First-principles data

Sr2AlTaO6 (space group I4/m) was studied in PBEsol, where its formation energy from the elements equals -3.17 eV per atom. Zr3Ta6BC2 (space group C2/m) was studied in vdW-DF-cx (remark: doubtful: it includes the strain energy of another functional's geometry), where its formation energy from the elements equals -0.37 eV per atom. Within PBEsol, Ba3SrAg4P2As2 (space group Cm) is found to have a formation energy from the elements of -0.79 eV per atom. In4AsBi3 (space group R3m) was studied in LDA, where its formation energy from the elements equals 0.00 eV per atom. Within r2SCAN, Pd4Cu2InSn (space group Cmmm) is found to have a formation energy from the elements of -0.42 eV per atom. Ta6Te3S (space group Amm2) was studied in vdW-DF-cx (remark: doubtful: it includes the strain energy of another functional's geometry), where its formation energy from the elements equals -0.33 eV per atom. Cu2ZnSiS2Te2 (space group C2) was studied in vdW-DF-cx, where its formation energy from the elements equals -0.28 eV per atom. Within AM05, NaS3 (space group Imm2) (remark: doubtful: it includes the strain energy of another functional's geometry) is found to have a formation energy from the elements of -0.36 eV per atom. In experiments on TiSi (Pnma), the formation enthalpy is -39.2 kcal/mol (298 K). Within HSE06, FeB-type TiSi (remark: doubtful: it includes the strain energy of another functional's geometry) is found to have a formation energy from the elements of -0.83 eV per atom. Within PET-MAD-S 1.6 (machine-learned potential), BeZn5S4Te2 (space group Cm) is found to have a formation energy from the elements of -0.81 eV per atom. Within AM05, MoNi2 (space group C2/c) (remark: doubtful: it includes the strain energy of another functional's geometry) is found to have a formation energy from the elements of -0.05 eV per atom. Ag3SbS2Te2 (space group C2) was studied in PBEsol, where its formation energy from the elements equals -0.03 eV per atom.